First-principles data

KLiAgSbS4 (I-4)
functional: HSE06
computed band gap: 2.36 eV

HfAu (P4/nmm)
functional: PBEsol
bulk modulus B_0: 157 GPa

FeNiAs (Pm)
functional: r2SCAN
magnetic moment per atom: 0.00 Bohr magnetons per atom

Ti7SnB12Sb (P3m1)
functional: r2SCAN
magnetic moment per atom: 0.01 Bohr magnetons per atom

ordered NbPtIn0.75Ga0.25 (P-43m), (111)-oriented surface
functional: r2SCAN+rVV10
remark: may be polar
E_surf: 2.04 J m-2

Al2O3 (alumina) (P63/mmc), (10-12)-oriented surface
functional: r2SCAN
remark: may be polar
E_surf: 4.47 J m-2
observed: Al2O3 (phase not stated): mean surface energy 0.905 J/m² (polycrystal)

NaBaHfSbO6 (P21/m)
functional: HSE06
computed band gap: 5.38 eV

LiAl3SiB2O10 (Pc)
functional: r2SCAN
density: 3.69 g/cm^3
energy relative to competing phases: 21 meV atom⁻¹
cohesive energy E_c: 6.38 eV/atom

Ba2CaO3 (P-3m1)
functional: r2SCAN
bulk modulus B_0: 84 GPa

Zr3Au2C2 (R-3m), (0001)-oriented surface
functional: r2SCAN
remark: on (0001), next to Au
energy barrier for dissociating gaseous H2O on the surface (r²SCAN): 1.21 eV
energy barrier for H2O dissociation from the molecularly adsorbed state (r²SCAN): 1.47 eV
TS energy for H2O bond scission calculated with the r2SCAN meta-GGA: 1.21 eV

CuCd(OH)Cl2 (P-3m1)
functional: HSE06
computed band gap: 1.58 eV

Ca7Nb2O12 (P2/c), (100)-oriented surface
functional: r2SCAN
ionization potential: 4.88 eV